Computed values

- amorphous SiO2 surface bearing 4.1 OH groups per nm², reaction O-H* + HfCl4 → O-HfCl3* + HCl at a full inhibitor layer of butyl(dimethylamino)dimethylsilane (bound by SiMe2(nBu)(NMe2) + H* → SiC6H15* + C2H7N; 2.1 per nm²), 1.45 nm² cell, gas at 10 Pa: transition-state theory on rev-vdW-DF2//r²SCAN+rVV10 (remark: not checked against measurements; an unconfirmed saddle; one patch of a glass that a learned potential made; the slab has a lower form; with estimated vibrations) Arrhenius activation energy of the surface reaction starting from the adsorbed state at 250 °C 0.82 eV, log k (base 10, k in s⁻¹) for the surface reaction from the adsorbed state at 250 °C 5.2, decadic logarithm of the reverse reaction rate constant, k in s⁻¹, at 250 °C 12.0, log10 of the fraction of impinging molecules that react at 250 °C -6.1
- a-Si3N4 with an areal density of 4.3 per nm² for NH2 and 4.3 per nm² for NH, reaction Ru(tmm)(CO)3 → Ru(tmm)(CO)2* + CO (Ru(tmm)(CO)3 = tricarbonyl(trimethylenemethane)ruthenium) at a full inhibitor layer of butanal (bound by butanal → C4H8O*; 0.9 per nm²), 1.16 nm² cell, gas at 10 Pa: transition-state theory on rev-vdW-DF2//r²SCAN+rVV10 (remark: not checked against measurements; an unconfirmed saddle; its edge-sharing tetrahedra may be unusually reactive; one patch of a glass that a learned potential made; the slab has a lower form; with estimated vibrations) Arrhenius activation energy of the surface reaction starting from the adsorbed state at 250 °C 1.62 eV, log k (base 10, k in s⁻¹) for the surface reaction from the adsorbed state at 250 °C -2.1, decadic logarithm of the reverse reaction rate constant, k in s⁻¹, at 250 °C 3.8, log10 of the fraction of impinging molecules that react at 250 °C -14.7
- hydroxylated (-111) surface of monoclinic ZrO2, with 4.5 bridging OH groups per nm², reaction O-H* + Ru(EtCp)2 → O-Ru(EtCp)* + EtCpH (Ru(EtCp)2 = bis(ethylcyclopentadienyl)ruthenium) at a full inhibitor layer of acetic acid (bound by AcOH + OH* → C2H3O2* + H2O; 4.5 per nm²), less one molecule per cell,, 1.33 nm² cell, gas at 10 Pa: transition-state theory on HSE06-D3(BJ)//r²SCAN+rVV10 (remark: not checked against measurements; with estimated vibrations) Arrhenius activation energy of the surface reaction starting from the adsorbed state at 250 °C 3.21 eV, log k (base 10, k in s⁻¹) for the surface reaction from the adsorbed state at 250 °C -18.5, decadic logarithm of the reverse reaction rate constant, k in s⁻¹, at 250 °C 5.7, log10 of the fraction of impinging molecules that react at 250 °C -25.8
- amorphous Al2O3 with 7.2 OH per nm², reaction Mo(C6H6)2 → Mo(C6H6)* + C6H6 at a full inhibitor layer of (dimethylamino)trimethylsilane (bound by SiMe3(NMe2) + H* → SiC3H9* + C2H7N; 2.7 per nm²), less one molecule per cell,, 1.11 nm² cell, gas at 10 Pa: transition-state theory on optB88-vdW//r²SCAN+rVV10 (remark: not checked against measurements; from a constrained structure, not a true saddle; one patch of a glass that a learned potential made; the slab has a lower form; the true top may be higher; with estimated vibrations) Arrhenius activation energy of the surface reaction starting from the adsorbed state at 250 °C 1.40 eV, log k (base 10, k in s⁻¹) for the surface reaction from the adsorbed state at 250 °C 0.0
- amorphous HfO2 surface bearing 6.7 OH groups per nm², reaction O-H* + Hf(MeCp)2Me(OMe) → O-Hf(MeCp)2Me* + MeOH (Hf(MeCp)2Me(OMe) = methoxo(methyl)bis(methylcyclopentadienyl)hafnium) at a full inhibitor layer of aniline (bound by aniline + OH* → C6H6N* + H2O; 4.2 per nm²), less one molecule per cell,, 1.19 nm² cell, gas at 10 Pa: transition-state theory on HSE06-D3(BJ)//r²SCAN+rVV10 (remark: not checked against measurements; a surface atom is drawn up, over an unknown barrier; an unconfirmed saddle; one patch of a glass that a learned potential made; with estimated vibrations) Arrhenius activation energy of the surface reaction starting from the adsorbed state at 250 °C 2.29 eV, log k (base 10, k in s⁻¹) for the surface reaction from the adsorbed state at 250 °C -11.3, decadic logarithm of the reverse reaction rate constant, k in s⁻¹, at 250 °C 5.7, log10 of the fraction of impinging molecules that react at 250 °C -21.5
- Si(110), with one H on each top Si atom, reaction Si-H* + SiCl4 → Si-Cl* + SiHCl3, 1.25 nm² cell, gas at 10 Pa: transition-state theory on rev-vdW-DF2//r²SCAN+rVV10 (remark: this method missed its lab check on sticking probabilities) Arrhenius activation energy of the surface reaction starting from the adsorbed state at 250 °C 1.81 eV, log k (base 10, k in s⁻¹) for the surface reaction from the adsorbed state at 250 °C -5.5, decadic logarithm of the reverse reaction rate constant, k in s⁻¹, at 250 °C -6.8, log10 of the fraction of impinging molecules that react at 250 °C -19.3
- clean TiN(100), reaction Mo(NtBu)2(NMe2)2 → Mo(NtBu)2(NMe2)* + NMe2* (Mo(NtBu)2(NMe2)2 = bis(tert-butylimido)bis(dimethylamido)molybdenum) at a full inhibitor layer of pyridine (bound by pyridine → C5H4N* + ½ H2; 4.5 per nm²), 1.78 nm² cell, gas at 10 Pa: transition-state theory on optB88-vdW//r²SCAN+rVV10 (remark: not checked against measurements; a structure isn't fully relaxed; from a constrained structure, not a true saddle; with estimated vibrations) Arrhenius activation energy of the surface reaction starting from the adsorbed state at 250 °C 4.11 eV, log k (base 10, k in s⁻¹) for the surface reaction from the adsorbed state at 250 °C -31.0, log10 of the fraction of impinging molecules that react at 250 °C -42.6
- clean ruthenium (0001) surface, reaction HfCl4 → HfCl3* + Cl* at a full inhibitor layer of trichloro(propyl)silane (bound by Si(nPr)Cl3 → SiC3H7Cl* + 2 Cl*; 1.3 per nm²), 1.57 nm² cell, gas at 10 Pa: transition-state theory on rev-vdW-DF2//r²SCAN+rVV10 (remark: not checked against measurements; a higher saddle may lie on the way; the inhibitors move aside, over an unknown barrier; with estimated vibrations) Arrhenius activation energy of the surface reaction starting from the adsorbed state at 250 °C 0.36 eV, log k (base 10, k in s⁻¹) for the surface reaction from the adsorbed state at 250 °C 9.7, decadic logarithm of the reverse reaction rate constant, k in s⁻¹, at 250 °C 5.5, log10 of forward reaction events per site per second at 250 °C, disregarding the reverse reaction 4.1
- amorphous TiO2 surface bearing 4.1 OH groups per nm², reaction O-H* + Ru(tmm)(CO)3 → O-Ru(CO)3(tmm·H)* (Ru(tmm)(CO)3 = tricarbonyl(trimethylenemethane)ruthenium) at a full inhibitor layer of pyridine (bound by pyridine + H* → C5H6N*; 1.4 per nm²), less one molecule per cell,, 1.46 nm² cell, gas at 10 Pa: transition-state theory on HSE06-D3(BJ)//r²SCAN+rVV10 (remark: not checked against measurements; one patch of a glass that a learned potential made; with estimated vibrations) Arrhenius activation energy of the surface reaction starting from the adsorbed state at 250 °C 0.95 eV, log k (base 10, k in s⁻¹) for the surface reaction from the adsorbed state at 250 °C 3.5, decadic logarithm of the reverse reaction rate constant, k in s⁻¹, at 250 °C 2.4, log10 of forward reaction events per site per second at 250 °C, disregarding the reverse reaction -3.4
- Cu2O(100) with 5.6 bridging OH per nm² (a model of copper's native oxide), reaction MoCp2H2 → MoH(C5H5)2* + H* (MoCp2H2 = bis(cyclopentadienyl)dihydridomolybdenum), 1.43 nm² cell, gas at 10 Pa: transition-state theory on rev-vdW-DF2//r²SCAN+rVV10 (remark: this method missed its lab check on sticking probabilities; a lower path may exist) Arrhenius activation energy of the surface reaction starting from the adsorbed state at 250 °C 1.65 eV, log k (base 10, k in s⁻¹) for the surface reaction from the adsorbed state at 250 °C -3.5, decadic logarithm of the reverse reaction rate constant, k in s⁻¹, at 250 °C -1.3, log10 of forward reaction events per site per second at 250 °C, disregarding the reverse reaction -9.2
- bare W(110), reaction Mo(PhEt)2 → C16H19Mo* + H* (by C-H scission; Mo(PhEt)2 = bis(ethylbenzene)molybdenum) at a full inhibitor layer of bis(dimethylamino)dimethylsilane (bound by SiMe2(NMe2)2 → SiC4H12N* + C2H6N*; 1.3 per nm²), less one molecule per cell,, 1.48 nm² cell, gas at 10 Pa: transition-state theory on optB88-vdW//r²SCAN+rVV10 (remark: not checked against measurements; crowded by its periodic images; with estimated vibrations) Arrhenius activation energy of the surface reaction starting from the adsorbed state at 250 °C 0.81 eV, log k (base 10, k in s⁻¹) for the surface reaction from the adsorbed state at 250 °C 5.3
- clean molybdenum (110) surface, reaction [C4H9O3P]H* + Ru(EtCp)2 → [C4H9O3P]Ru(EtCp)* + EtCpH (Ru(EtCp)2 = bis(ethylcyclopentadienyl)ruthenium) at a full inhibitor layer of butylphosphonic acid (bound by BuPO3H2 → PC4H10O3* + ½ H2; 5.9 per nm²), 1.54 nm² cell, gas at 10 Pa: transition-state theory on optB88-vdW//r²SCAN+rVV10 (remark: not checked against measurements; a structure isn't fully relaxed; from a constrained structure, not a true saddle; with estimated vibrations) Arrhenius activation energy of the surface reaction starting from the adsorbed state at 250 °C 7.67 eV, log k (base 10, k in s⁻¹) for the surface reaction from the adsorbed state at 250 °C -60.9, log10 of the fraction of impinging molecules that react at 250 °C -73.7
- native oxide of tungsten, modeled as amorphous WO3 with 4.1 OH per nm², reaction O-H* + HfCl4 → O-HfCl3* + HCl at a full inhibitor layer of acetic acid (bound by AcOH + OH* → C2H3O2* + H2O; 3.4 per nm²), less one molecule per cell,, 1.46 nm² cell, gas at 10 Pa: transition-state theory on r²SCAN+rVV10 (remark: not checked against measurements; a structure isn't fully relaxed; one patch of a glass that a learned potential made; with estimated vibrations) Arrhenius activation energy of the surface reaction starting from the adsorbed state at 250 °C 0.91 eV, log10 of the attempt frequency for reaction from the adsorbed state in s⁻¹ at 250 °C 13.1, log k (base 10, k in s⁻¹) for the surface reaction from the adsorbed state at 250 °C 4.4
- a-Si2N2O with mixed termination (1.7 NH2 + 3.4 OH + 3.4 NH per nm²), reaction N-H* + SnCl4 → N-SnCl3* + HCl, 1.18 nm² cell, gas at 10 Pa: transition-state theory on optB88-vdW//r²SCAN+rVV10 (remark: r2SCAN+rVV10 missed its lab check on sticking probabilities; a higher saddle may lie on the way; an upper limit; its edge-sharing tetrahedra may be unusually reactive; one patch of a glass that a learned potential made; the slab has a lower form) Arrhenius activation energy of the surface reaction starting from the adsorbed state at 250 °C 0.75 eV, log k (base 10, k in s⁻¹) for the surface reaction from the adsorbed state at 250 °C 5.9, log10 of the fraction of impinging molecules that react at 250 °C -1.7
- bare Cu(111), reaction RuCp2 → C10H9Ru* + H* (by C-H scission; RuCp2 = bis(cyclopentadienyl)ruthenium) at a full inhibitor layer of butylphosphonic acid (bound by BuPO3H2 → PC4H10O3* + ½ H2; 5.4 per nm²), less one molecule per cell,, 1.48 nm² cell, gas at 10 Pa: transition-state theory on r²SCAN+rVV10 (remark: not checked against measurements; a higher saddle may lie on the way; an unconfirmed saddle; the inhibitors move aside, over an unknown barrier; the reference layer relaxed to a lower form; with estimated vibrations) Arrhenius activation energy of the surface reaction starting from the adsorbed state at 250 °C 3.33 eV, log10 of the attempt frequency for reaction from the adsorbed state in s⁻¹ at 250 °C 12.7, log k (base 10, k in s⁻¹) for the surface reaction from the adsorbed state at 250 °C -19.4, decadic logarithm of the reverse reaction rate constant, k in s⁻¹, at 250 °C 6.3, log10 of the fraction of impinging molecules that react at 250 °C -31.9